## amorphous SiO2 surface with an OH density of 4.1 nm⁻², reaction O-H* + LaCp3 → O-La(C5H5)2* + CpH (LaCp3 = tris(cyclopentadienyl)lanthanum) at a full inhibitor layer of (dimethylamino)trimethylsilane (bound by SiMe3(NMe2) + H* → SiC3H9* + C2H7N; 2.8 per nm²), in-plane cell area 1.45 nm²
r2SCAN+rVV10 results
remark: not checked against measurements; a spectator ligand has slipped on or left its metal; one patch of a glass that a learned potential made; the slab has a lower form
transition-state energy referenced to the reactants at infinite separation: 2.11 eV
ETS(inhibited) − ETS(uninhibited), each at its best site: 3.00 eV
ΔE_rxn (separated reactants → adsorbed products): 1.68 eV

## bare Ru(0001), reaction Hf(NMe2)4 → C8H23HfN4* + H* (by C-H scission; Hf(NMe2)4 = tetrakis(dimethylamido)hafnium) at a full inhibitor layer of diethyl disulfide (bound by Et2S2 → 2 C2H5S*; 2.5 per nm²), less one molecule per cell,, 1.57 nm² cell, gas at 10 Pa
transition-state theory on rev-vdW-DF2//r2SCAN+rVV10 results
remark: not checked against measurements; an unconfirmed saddle; assumes that the H is carried off; no path to this product was searched; with estimated vibrations
log10 of the net turnover frequency in s⁻¹ at 150 °C, neglecting competing reactions: -1.9
log10 of the net turnover frequency in s⁻¹ at 250 °C, neglecting competing reactions: -2.8
log10 of the net turnover frequency in s⁻¹ at 350 °C, neglecting competing reactions: -3.4

## amorphous HfO2 surface with an OH density of 6.7 nm⁻², reaction HfCl4 → HfCl3* + Cl* at a full inhibitor layer of octylphosphonic acid (bound by OctPO3H2 + OH* → PC8H17O3* + H* + H2O; 5.0 per nm²), in-plane cell area 1.19 nm²
optB88-vdW//r2SCAN+rVV10 results
remark: not checked against measurements; from a constrained structure, not a true saddle; one patch of a glass that a learned potential made; the reference layer relaxed to a lower form
transition-state energy referenced to the reactants at infinite separation: 3.27 eV
activation energy Ea referenced to the adsorbed state: 3.76 eV
ETS(inhibited) − ETS(uninhibited), each at its best site: 5.27 eV

## clean (110) surface of molybdenum, reaction C4H10O3P* → C4H10O2P* + O* at a full inhibitor layer of butylphosphonic acid (bound by BuPO3H2 → PC4H10O3* + ½ H2; 5.9 per nm²), in-plane cell area 1.54 nm²
transition-state theory on optB88-vdW//r2SCAN+rVV10 results
remark: r2SCAN+rVV10 missed its lab check on layers' densities and losses; a structure isn't fully relaxed; other bonds change too; the products may lie far above their lowest places; with estimated vibrations
log kb (base 10, backward reaction, s⁻¹) at 250 °C: 0.2

## bare TiN(100), RuO4 adsorbed on a full inhibitor layer of methanesulfonic acid (bound by MeSO3H → CH3SO3* + ½ H2; 5.6 per nm²), less one molecule per cell,, 1.78 nm² cell, gas at 10 Pa
transition-state theory on rev-vdW-DF2//r2SCAN+rVV10 results
remark: not checked against measurements; with estimated vibrations
log10 of the equilibrium fractional coverage by the intact molecule at 250 °C, ignoring reactions: 0.0

## amorphous TiO2 surface with an OH density of 4.1 nm⁻², reaction HfCl4 → HfCl4* (between the inhibitors) at a full inhibitor layer of trimethoxy(propyl)silane (bound by Si(nPr)(OMe)3 + H* → SiC5H13O2* + CH4O; 2.0 per nm²), 1.46 nm² slab cell, gas phase at 10 Pa
transition-state theory on ωB97M-V//r2SCAN+rVV10 results
remark: not checked against measurements; from a constrained structure, not a true saddle; one patch of a glass that a learned potential made; the product can fall back, so it assumes a further step that takes 1 s; the top may be a constrained point on the way into the layer; with estimated vibrations
log10 of the net turnover frequency in s⁻¹ at 350 °C, neglecting competing reactions: 3.6

## Si(100)-(2×1), with one Cl on each dimer atom, reaction Ru(PhEt)(Et-chd) → Ru(PhEt)* + Et-chd (Ru(PhEt)(Et-chd) = (1-ethyl-1,4-cyclohexadiene)(ethylbenzene)ruthenium), 1.18 nm² cell
r2SCAN+rVV10 results
remark: this method missed its lab check on barriers; a lower path may exist; a spin crossing wasn't calculated; crowded by its periodic images
transition-state energy referenced to the reactants at infinite separation: 1.12 eV

## amorphous Al2O3 with 7.2 OH per nm², carrying the product of O-H* + Mo(PhEt)2 → O-Mo(PhEt)(PhEt·H)*, H2 adsorbed, 2.22 nm² cell
transition-state theory on HSE06-D3(BJ)//r2SCAN+rVV10 results
remark: not checked against measurements; one patch of a glass that a learned potential made; the slab has a lower form
lg(k_des/s⁻¹), molecular desorption, T = 150 °C: 12.5
lg(k_des/s⁻¹), molecular desorption, T = 250 °C: 12.5
lg(k_des/s⁻¹), molecular desorption, T = 350 °C: 12.5
lg(k_des/s⁻¹), molecular desorption, T = 450 °C: 12.5

## clean (111) surface of copper, RuO4 adsorbed on a full inhibitor layer of thiophene (bound by thiophene → C4H3S* + ½ H2; 4.7 per nm²), less one molecule per cell,, in-plane cell area 1.48 nm²
r2SCAN+rVV10 results
minimum interatomic distance between O of the adsorbed molecule and Cu of the substrate surface: 1.93 angstrom
Δz of the precursor's Ru from the undisturbed layer's top heavy atom, positive above it: -1.7 angstrom
total Bader charge of the adsorbed molecule: -2.12 e

## clean (111) surface of platinum, reaction [C2H3O2]* + HfCl4 → Cl* + [C2H3O2]HfCl3* at a full inhibitor layer of acetic acid (bound by AcOH → C2H3O2* + ½ H2; 7.2 per nm²), 1.67 nm² slab cell, gas phase at 10 Pa
transition-state theory on optB88-vdW//r2SCAN+rVV10 results
remark: not checked against measurements; an inhibitor lifts off the surface, over an unknown barrier; an unconfirmed saddle; includes a rearrangement of the surface; with estimated vibrations
log kb (base 10, backward reaction, s⁻¹) at 250 °C: 3.3

## H-passivated Ge(100)-2×1 with each dimer atom bonded to one H, reaction Ge-H* + PH2(tBu) → Ge-tBu* + PH3 (PH2(tBu) = (tert-butyl)phosphine), 1.28 nm² slab cell, gas phase at 10 Pa
transition-state theory on rev-vdW-DF2//r2SCAN+rVV10 results
remark: this method missed its lab check on sticking probabilities; from a constrained structure, not a true saddle; with estimated vibrations
log10 of the net turnover frequency in s⁻¹ at 150 °C, neglecting competing reactions: -19.3
log10 of the net turnover frequency in s⁻¹ at 250 °C, neglecting competing reactions: -15.6
log10 of the net turnover frequency in s⁻¹ at 350 °C, neglecting competing reactions: -13.1
log10 of the net turnover frequency in s⁻¹ at 450 °C, neglecting competing reactions: -11.3

## bare cubic TaN(100), distorted, tetrakis(dimethylamido)hafnium adsorbed on a full inhibitor layer of ethanol (bound by EtOH → C2H5O* + ½ H2; 7.8 per nm²), 1.54 nm² cell
transition-state theory on optB88-vdW//r2SCAN+rVV10 results
remark: not checked against measurements; its electronic state is in doubt; the ideal slab's distortion is peculiar to this cell; with estimated vibrations
lg(k_des/s⁻¹), molecular desorption, T = 150 °C: 11.1
lg(k_des/s⁻¹), molecular desorption, T = 250 °C: 12.7

## bare W(110), reaction [C6H5N]H* + Hf(OiPr)4 → [C6H5N]Hf(OiPr)3* + iPrOH (Hf(OiPr)4 = tetraisopropoxohafnium) at a full inhibitor layer of aniline (bound by aniline → C6H6N* + ½ H2; 2.7 per nm²), 1.48 nm² cell, gas at 10 Pa
transition-state theory on optB88-vdW//r2SCAN+rVV10 results
remark: not checked against measurements; an unconfirmed saddle; the separated products may be too high; with estimated vibrations
log10 of the net turnover frequency in s⁻¹ at 150 °C, neglecting competing reactions: -1.7
log10 of the net turnover frequency in s⁻¹ at 250 °C, neglecting competing reactions: -0.2
log10 of the net turnover frequency in s⁻¹ at 350 °C, neglecting competing reactions: -0.8

## disordered RuO2/Ru(0001) with 3.8 OH nm⁻², a stand-in for ruthenium's native oxide, reaction Ru(tmm)(CO)3 → Ru(tmm)(CO)2* + CO (Ru(tmm)(CO)3 = tricarbonyl(trimethylenemethane)ruthenium) at a full inhibitor layer of butylphosphonic acid (bound by BuPO3H2 + OH* → PC4H10O3* + H2O; 3.8 per nm²), less one molecule per cell,, in-plane cell area 1.57 nm²
optB88-vdW//r2SCAN+rVV10 results
remark: not checked against measurements; from a constrained structure, not a true saddle; its electronic state is in doubt; one patch of a glass that a learned potential made; the reference layer relaxed to a lower form
transition-state energy referenced to the reactants at infinite separation: 2.89 eV
activation energy Ea referenced to the adsorbed state: 3.66 eV
ETS(inhibited) − ETS(uninhibited), each at its best site: 2.59 eV

## amorphous Si3N4 with 4.3 NH2 and 4.3 NH per nm², reaction Si(NCO)4 → SiC4N4O4* (in which the surface's Si-N bond parts), 1.16 nm² cell
optB88-vdW//r2SCAN+rVV10 results
remark: r2SCAN+rVV10 missed its lab check on barriers; its edge-sharing tetrahedra may be unusually reactive; one patch of a glass that a learned potential made; the adsorbed and transition states count from slightly different forms of the surface; the reference surface relaxed to a lower form; the slab has a lower form; the surface rearranged as it relaxed
activation energy Ea referenced to the adsorbed state: 0.77 eV

## hydroxylated (0001) surface of hexagonal La2O3 with 10.0 OH groups per nm², HfCl4 adsorbed on a full inhibitor layer of butanethiol (bound by BuSH + OH* → C4H9S* + H2O; 5.8 per nm²), in-plane cell area 1.20 nm²
ωB97M-V//r2SCAN+rVV10 results
remark: not checked against measurements; the slab has a lower form; the surface has many forms, and lower ones may exist
molecular adsorption energy, E(surface + molecule) − E(surface) − E(molecule): -0.39 eV